Calculated properties

Calculations on monoclinic Sn2Pb3MgTe6 in C2/m (at a pressure of 4 GPa) with PBE0 (remark: doubtful: the k-mesh, or the interpolation on it, may be too coarse) yield a calculated smallest direct gap of 1.235 eV. Calculations on monoclinic SnPd5 in C2/m with hybrid DFT (HSE06) yield an enthalpy of formation of -0.5 eV per atom. With RPA@r2SCAN, we obtain for tetragonal Au2IrZn3 in P4/mmm an enthalpy of formation of -0.3 eV per atom. Calculations on tetragonal ordered Cd0.25Hg0.5Zn0.25Te in P-4m2 (under biaxial strain of -1% in the (110) plane) with hybrid DFT (HSE06) yield a calculated smallest direct gap of 0.750 eV, an energy relative to the unstrained structure of 1.022 meV atom⁻¹ and an average in-plane normal stress (+ tensile, − compressive) of -0.490 GPa. Calculations on orthorhombic PdBa3As4 in Immm with DFT (r2SCAN) (remark: without LO-TO splitting) yield an ω_max(Γ) of 219 1/cm. With MACE-MPA-0 (machine-learned potential), we obtain for rhombohedral KCsTe in R-3m an enthalpy of formation of -1.0 eV per atom. Calculations on rhombohedral HfBi2SrO6 in R3 (at a pressure of 9 GPa) with hybrid DFT (HSE06) yield a lattice parameter a of 5.917 Å, a cell length c of 14.17 Å, a density of 9.043 g/cm3, a mean NN distance of 2.145 Å, a shortest center-to-vertex distance in the O coordination polyhedron of 2.030 Å and a d_max from O to its first coordination shell of 2.351 Å. With hybrid DFT (HSE06), we obtain for rhombohedral Al2CaB2O7 in R32 a calculated band gap of 6.5 eV.